compound  symmetry  experiment  functional  result
cubic Y2O3  -  C44 = 74.6 GPa (cubic)  revPBE+D3  elastic stiffness coefficient c33 209 GPa; elastic stiffness coefficient c44 69.2 GPa; elastic stiffness coefficient c66 69.2 GPa
rhombohedral Cr2Ba3O8  R-3m  -  RPBE  Cr spin magnetic moment m_s 0.74 μB